CH3N(CH2)CH3* dissociation to CH3N(CH2)CH2* + H* at the (111) surface of platinum by rev-vdW-DF2 → length of the breaking C-H bond in the transition state 2.32 Å, ν‡ (magnitude of the imaginary frequency, fixed slab) 255 1/cm, transition-state net Bader charge of the adsorbate 0.47 e, ZPVE correction to the forward barrier height -0.18 eV
gas-phase dissociative ionization e⁻ + BMe(PH3) → B(PH3)⁺ + CH3 + 2 e⁻ by PBE0-D3(BJ)//ωB97X-D3(BJ) (remark: not checked against measurements; a ground state's spin is unsure) → thermochemical threshold at 0 K 10.91 eV
gaseous Al(C2H6Te)Cl3 (C2H6Te has SMILES C[Te]C), from the crystal with space group Pbcm, 4 formula units per primitive cell by rev-vdW-DF2 → μ 6.54 D, lowest normal-mode frequency (harmonic) 21 1/cm, average length of the Al–Cl bonds 2.125 Å, average length of the Al–Te bonds 2.739 Å
amorphous Ga-Zn oxide (Ga:Zn = 1:1), hydroxyl's O at interstitial H (charge +1) by r2SCAN ΔSCF (remark: a learned potential made the glass; without the cell's charged background, about 0.2 eV higher per unit of positive charge; some sites include a lasting rearrangement of the glass) → mean shift in O 1s core-electron binding energy (ΔCEBE) across 7 sites, measured from the oxygen average in the defect-free film 1.51 eV, O 1s BE shift vs. the defect-free film's O mean (lowest of 7 sites) 1.05 eV, O 1s BE shift vs. the defect-free film's O mean (highest of 7 sites) 1.99 eV